First-principles data

C15 CaIr2 (space group Fd-3m)
functional: PBE
density: 12.96 g cm⁻³
decomposition energy ΔE$_d$ (compound minus competing phases): 25 meV/atom
E$_{coh}$: 5.98 eV atom⁻¹
DOS at the Fermi level: 1.15 per eV per atom

AgVCl$_6$ (space group R-3, No. 148)
functional: r2SCAN
density: 3.39 g cm⁻³
decomposition energy ΔE$_d$ (compound minus competing phases): 31 meV/atom
E$_{coh}$: 2.97 eV atom⁻¹

zirconium triiodide (space group C2/m, No. 12)
functional: r2SCAN+D4
density: 5.08 g cm⁻³
decomposition energy ΔE$_d$ (compound minus competing phases): 45 meV/atom
measured: ZrI3 (phase not stated): density = 5.18 g/cm³

RbCdIn2P3 (space group P42/mmc)
functional: r2SCAN
density: 4.41 g cm⁻³
decomposition energy ΔE$_d$ (compound minus competing phases): 26 meV/atom
E$_{coh}$: 2.78 eV atom⁻¹